Crystal	Symmetry	System	Functional	Remark	Result
bare non-crystalline Al<sub>2</sub>O<sub>3</sub>	-	F atom (bonded to Al of the surface; accepting an H bond from O) of reacted HF (split into F (on Al) and H (on O)), 0.90 nm⁻² coverage	r2SCAN+rVV10	one small patch, and a learned potential made the glass; other products may be lower	F–Al(surf) bond length 1.68 angstrom; H···A contact length of the accepted hydrogen bond (D = O) 1.69 angstrom; z − z(top heavy atom of the adsorbate-free surface) 0.7 angstrom
a-InGaO (In:Ga = 1:2)	-	O atom (bonded to 1 In and 3 Ga at 1.86 to 2.16 Å), melt-quench model no. 1, without defects	HSE06 on r2SCAN geometries	such values missed their lab check; a learned potential made the glass	C_Q (e²qQ/h) of ¹⁷O 2.74 MHz
bare Cu(100)	-	ordered monolayer of the carboxylic acid C5H10O2 (R-COOH → RCOO* + ½ H2, R = butyl)	optB88-vdW on rev-vdW-DF2 geometries	this kind of calculation missed its lab check	packing density with the lowest energy per molecule among 3.94, 4.51 and 5.26 5.26 molecules/nm²
gas-phase H atom loss from AsH⁺ to form As⁺	-	-	ωB97M-V//ωB97X-D3(BJ)	not checked against measurements; an atom's spin-orbit lowering may be too small	0 K dissociation energy 2.96 eV
bulk w-Al<sub>0.67</sub>Sc<sub>0.33</sub>N	-	ordered alloy with zigzag chains of the rarer cation, at -2% biaxial strain in its (0001) plane	PBEsol on r2SCAN+rVV10 geometries	not checked against measurements	optical permittivity normal to (0001) 5.62
Al<sub>2</sub>Y	Fd-3m, No. 227	vacancy-mediated Y self-diffusion jump, jump vector (-0.25, 0.25, 0.25) in fractional coordinates, jump length 3.4 Å	LAK + a wind-force scattering model	the same calculation in r2SCAN missed its lab check; its sign is often wrong in transition metals	electron-wind coefficient K = Z*<sub>wind</sub> ρ for current along the jump (negative for a push along the electron flow) -339 μΩ-cm
amorphous Si<sub>2</sub>N<sub>2</sub>O with surface concentrations [NH<sub>2</sub>] = 1.7 nm⁻², [OH] = 3.4 nm⁻² and [NH] = 3.4 nm⁻²	-	etch step (*NH)2(*O)SiF + HF(g) → (*NH)(*O)SiF2 + *NH2 (HF breaking the Si-N back bond), on the Si atom starting with Si–F (1.59 Å), Si–O (1.64 Å) and Si–N (1.69, 1.71 Å) bonds, rupture of the 1.71 Å bond, 1.18 nm² per cell	RPBE//r2SCAN+rVV10	r2SCAN+rVV10 missed its lab check on barriers; its edge-sharing tetrahedra may be unusually reactive; one patch of a glass that a learned potential made; one site of one small amorphous model; the surface is metastable, as it has a lower form	activation energy E<sub>a</sub> with respect to the adsorbed reactant state 1.03 eV; TS energy relative to isolated reactants 0.67 eV; energy barrier for the reverse reaction 1.36 eV
AgTe<sub>3</sub>	Im-3m, No. 229	r²SCAN geometry	PBEsol	without dispersion, so weakly bound layers or chains may lie too far apart; the lattice has imaginary phonons at 295 K in one or more functionals	ballistic-limit conductance per cross-sectional area, current crossing the (001) plane 0.532 ×10¹⁵ S/m²; ballistic-limit conductance per cross-sectional area, current crossing the (110) plane 0.645 ×10¹⁵ S/m²; ballistic-limit conductance per cross-sectional area, current crossing the (111) plane 0.712 ×10¹⁵ S/m²
amorphous Si<sub>3</sub>N<sub>4</sub> film surface with NH<sub>2</sub> and NH site densities of 4.3 and 4.3 nm⁻², respectively	-	reaction N-H* + Hf(OiPr)4 → N-Hf(OiPr)3* + iPrOH (Hf(OiPr)4 = tetraisopropoxohafnium) at a full inhibitor layer of acetylacetone (enol) (bound by Hacac + NH2* → C5H7O2* + NH3; 3.4 per nm²), less one molecule per cell,, slab cell with a surface area of 1.16 nm²	r2SCAN+rVV10	not checked against measurements; from a constrained structure, not a true saddle; its edge-sharing tetrahedra may be unusually reactive; one patch of a glass that a learned potential made; the slab has a lower form	E<sub>TS</sub> relative to the separated reactants 1.39 eV; shift of the transition-state energy by the inhibitor, inhibited less uninhibited surface, each at its best site 2.58 eV
clean (2 × 1) Si(001) surface	-	band of the bend of SiH bonded to three Si (2 modes per cell) at the reacting site after the step AsH3(g) → AsH2* + H* (at the two atoms of one dimer (bare Si and bare Si)), A<sub>cell</sub> = 2.4 nm²	PBEsol	not checked against measurements; the product may have lower forms; rough, from few k-points	IR intensity per cell summed over both in-plane directions 810 km/mol
beta-Ga2O3	C2/m	Be on Ga's site, tetrahedral Ga site, charge -1, no free-carrier scattering, 1e20 defects/cm³, averaged over directions	r2SCAN + T-matrix and Boltzmann transport	this method missed its lab check on dopants that give free carriers; the defect's scattering is probably a little low; the change in the bonds probably reaches beyond the atoms calculated	LTC at 300 K with the defect modelled solely by changes in interatomic force constants 17.2 W/(m·K)
reaction Al(CH<sub>3</sub>)<sub>3</sub>Cl* → Al(CH<sub>3</sub>)<sub>2</sub>Cl* + CH<sub>3</sub>* on Al-terminated γ-TiAl(110)	-	-	RPBE//rev-vdW-DF2	this method puts whole depositions too far uphill	ΔE of reaction with adsorbates at infinite separation -0.33 eV
InP (indium phosphide)	-	K interstitial (K<sub>i</sub>)	DD-RSH-CAM	a lower state may be missing; this method missed its lab check	highest thermodynamically stable charge state 1 e; lower end of the stable charge-state range 0.00 e
S_Si substitutional defect at the (114) symmetric [1-10]-tilt grain boundary in C11b MoSi<sub>2</sub>	-	substitutional at a Si site 0.2 Å from the GB plane, one solute per 0.81 nm²	r2SCAN	not checked against measurements	energy change on moving the solute from a substitutional site in bulk MoSi<sub>2</sub> to the segregation site -1.00 eV
zinc blende AlN with Yb on 8.33% of the cation sites	-	stress-free, one quasi-random Al44Yb4N48 cell	LDA	not checked against measurements	lattice parameter a 4.403 angstrom
SiHCl<sub>3</sub> on an unpassivated Si<sub>0.5</sub>Ge<sub>0.5</sub>(100) film surface, buckled dimers, primitive (2×2) reconstruction	-	molecularly adsorbed at 0.82 per nm²	r2SCAN+rVV10	one random arrangement of the alloy; at best metastable, as a reacted form is lower in r2SCAN+rVV10	min. nonbonded d(Cl···Si), Cl in adsorbate, Si in surface 2.99 angstrom; largest Δd(Si-Cl) on adsorption 0.029 angstrom; largest Δd(Si-H) on adsorption 0.000 angstrom
the gas-phase protolysis MoF6 + HN(CH3)2 → Mo(N(CH3)2)F5 + HF	-	-	ωB97X-D3(BJ)	-	Mo–F bond distance (reacting bond, first reactant) 1.82 angstrom; MBO of the reacting Mo–F bond in reactant 1 0.97; Hirshfeld partial charge on the Mo atom of the first reactant 1.15 e; separation between the H and N atoms of the second reactant's reacting bond 1.01 angstrom; H–N Mayer bond order in the second reactant (reacting bond) 0.98
Al<sub>2</sub>O<sub>3</sub> on (0001) Al<sub>0.25</sub>Ga<sub>0.75</sub>N	-	O atom (bonded to 3 Al at 1.80 to 1.89 Å; 2.6 Å from the defect's centre; 1.2 Å into the amorphous Al2O3 from the interface at the N face (000-1) of Al0.25Ga0.75N) at an O vacancy (charge +2; 2.9 Å into the amorphous Al2O3 from the interface at the N face (000-1) of Al0.25Ga0.75N) in a stack	HSE06	one small model of the interface; the glass has partly ordered; includes a wider rearrangement of the stack; atoms move off their sites	ground-state intrinsic atomic orbital (IAO) charge on the oxygen atom -0.88 e
Ag (silver)	Fm-3m, No. 225	F at a vacancy trap site, nearest neighbors of F: 12 Ag	RPBE on rescaled r2SCAN geometries	not checked against measurements	binding energy of interstitial fluorine to the vacancy excluding ZPE (positive for attraction) 1.10 eV
gaseous RhCl4	-	name: rhodium tetrachloride	ωB97M-V//ωB97X-D3(BJ)	-	quartet-state electronic energy with respect to the doublet state 0.37 eV
a free-standing (011) film of 4 cation layers cut from polar orthorhombic (Pca21) HfO2	-	polar axis c, 1×2 cell, with 1 × (O²⁻ added on the positive face and O²⁻ taken off on the negative face) per 74 Å² cell, faces named by its polarization as cut	r2SCAN on r2SCAN+rVV10 geometries	not checked against measurements; the film left that phase as it relaxed, and what it became depends on the search	surface excess energy per unit area relative to the parent crystal, averaged over both sides 1.585 J m-2; relative energy with the bulk monoclinic (P21/c) phase set to zero 980.1 meV per cation; (E − E<sub>bare</sub>)/N for N charge pairs placed on the film's surfaces -2.642 eV; E<sub>vac</sub> at the face with positive polarisation charge referenced to E<sub>vac</sub> at the face with negative polarisation charge 0.80 eV
the reaction HI* + F* → HF* + I* on Mo(110)	-	-	harmonic transition-state theory on RPBE//rev-vdW-DF2	-	log₁₀(k<sub>1</sub>/s⁻¹), forward step, per site with θ = 1 for each adsorbed reactant, T = 200 °C 12.0; log₁₀(k<sub>1</sub>/s⁻¹), forward step, per site with θ = 1 for each adsorbed reactant, T = 300 °C 12.2; log₁₀(k<sub>1</sub>/s⁻¹), forward step, per site with θ = 1 for each adsorbed reactant, T = 400 °C 12.2; log10 of the backward rate constant in site⁻¹ s⁻¹ at 300 °C and unit coverages 3.9
model SiOCH: methylated a-SiO<sub>2</sub>, 2.8 Si-CH<sub>3</sub> nm⁻², 1.4 OH nm⁻²	-	reaction O-H* + TiI4 → O-TiI3* + HI, 1.45 nm² surface unit cell, gas-phase pressure of 10 Pa	transition-state theory on rev-vdW-DF2//r2SCAN+rVV10	this method missed its lab check on sticking probabilities; one patch of a glass that a learned potential made; the slab may have a lower form	activation energy for reaction out of the adsorbed state from the Arrhenius equation at 250 °C 0.35 eV; log10 of the rate constant from the adsorbed state in s⁻¹ at 250 °C 9.0; log10 k<sub>r</sub> (reverse reaction, k<sub>r</sub> in s⁻¹) at 250 °C 6.6; lg of the reactive collision probability at the surface at 250 °C -4.2
the reaction ScCl3* → ScCl2* + Cl* on Al/Sc-terminated Al3Sc(111) precovered with 10.3 Sc per nm²	-	1.16 nm² cell	rev-vdW-DF2	this method missed its lab check on clean surfaces' barriers	E<sub>TS</sub> − E(gas-phase reactant) -3.90 eV; coverage-induced shift of the transition-state energy from its clean-surface value, both relative to the gas phase -1.62 eV
the aqueous conversion of [Hf(HO2)2(O2)(OH)2]²⁻ (distorted pentagonal bipyramidal, singlet, ligand bound by 4 O and 1 OH, protonated at O and coordinated O) to [Hf(HO2)3(OH)3]²⁻ (pentagonal bipyramidal, singlet, ligand bound by 3 O and 1 OH, protonated at O ×2 and coordinated O)	-	balanced by liquid water; ligand, in any protonation state: peroxide	PBE0-D3(BJ)/SMD//B3LYP-D4 with no outer waters	not checked against measurements	standard Gibbs free energy change at 25 °C 17.9 kJ mol⁻¹
[Ru(H<sub>2</sub>O)<sub>6</sub>]3+ + C<sub>6</sub>H<sub>5</sub>O<sub>3</sub>- = [Ru(C<sub>6</sub>H<sub>5</sub>O<sub>3</sub>)(H<sub>2</sub>O)<sub>4</sub>]2+ + 2 H<sub>2</sub>O (aqueous)	-	ligand, in any protonation state: maltolate	r2SCAN-D4/SMD//B3LYP-D4 with 12 explicit outer waters	the same calculation in ωB97M-V/SMD missed its lab check; the method's mean absolute error on like measurements is 1.9 log units	log10 K<sub>assoc</sub> at T = 25 °C 14.4
five-coordinate site of GaF<sub>3</sub>(01-12)	-	ligand transfer F* + SiCl4 → Cl* + SiFCl3, which hands Cl to a top Ga atom (originally bonded to 5 F), A = 2.01 nm² per surface cell	rev-vdW-DF2//r2SCAN+rVV10	r2SCAN+rVV10 missed its lab check on barriers	energy barrier from the adsorbed state 0.38 eV; transition state energy with respect to the separated reactants -0.15 eV; reverse barrier from the adsorbed products 0.64 eV; largest cumulative energy rise from any state to a later one on the reaction and desorption pathway 0.38 eV
aqueous-phase reaction of F⁻ with Si(GeH<sub>3</sub>)<sub>2</sub>F-H (SiGe cluster model) that breaks the Si-H bond	-	associative pathway, 3 additional explicit waters, etchant concentration 1 mol/L	ωB97M-V/SMD//B3LYP-D4	this method missed its lab check	ΔG‡ at 25 °C (maximum rise in G from the reactants or any prior minimum) 97.6 kJ mol⁻¹; log10 k (Eyring, per bond, k in s⁻¹, 25 °C, 1 M etchant) -4.3; Eyring log(k<sub>2</sub>/M⁻¹ s⁻¹) per bond at 25 °C and infinite dilution -4.3
AlN(10-10) passivated with one OH group on every outermost Al and one H atom on every outermost N	-	band of the N-H stretch of weakly hydrogen-bonded NH bonded to three Al (6 modes per cell), A<sub>cell</sub> = 0.9 nm²	PBEsol	not checked against measurements; rough, from few k-points	IR intensity per cell summed over both in-plane directions 910 km/mol
RuH<sub>2</sub>(PF<sub>3</sub>)<sub>4</sub> + O<sub>3</sub> + H<sub>2</sub> thermal ALD of Ru on an Ru(0001) substrate, reactants dosed in the order listed	-	doses: 10 Pa for 2 s then 100 Pa for 10 s then 100 Pa for 10 s, with 5 s purges	a mean-field microkinetic model on rev-vdW-DF2 (worse than guessing on published processes)	this model missed its lab check; unlimited, CVD-like growth from an endless supply of gas; not yet steady	net number of Ru atoms deposited per unit area per cycle at 400 °C 0.59 atoms/nm²
tetragonal (P42/nmc) Hf0.25Zr0.75O2 with Ba on 6.25% of the cation sites and compensating vacancies on 3.12% of the O sites	-	stress-free, one quasi-random Zr23Hf7Ba2O62 cell	r2SCAN+rVV10	the tetragonal cell is distorted, and is tetragonal only on average	Born effective charge Z* of Ba (average) 2.81 e; Born effective charge Z* of Zr (average) 5.38 e; Born effective charge Z* of Hf (average) 5.28 e; Born effective charge Z* of O (average) -2.68 e
InGaZnO<sub>4</sub> in the amorphous state	-	Zn atom (bonded to 4 O; 2.33 Å from the defect) at interstitial H (charge -1; as a hydroxyl; nearest metals Zn at 2.3 Å, In at 2.4 Å, Zn at 2.4 Å, Zn at 2.5 Å and Zn at 2.8 Å)	r2SCAN	not checked against measurements; a learned potential made the glass; it may ionize in a larger cell; metals trap two of the electrons, and in HSE06 such forms are almost never as stable as charge +1; includes a lasting rearrangement of the glass; without the cell's charged background, about 0.2 eV higher per unit of positive charge; with the core hole its sign may differ	Zn 1s binding energy shift in the initial-state approximation, relative to the Zn mean in the pristine film 0.48 eV; initial-state contribution to the Zn 1s binding energy shift, referenced to the same atom with no defect present 0.59 eV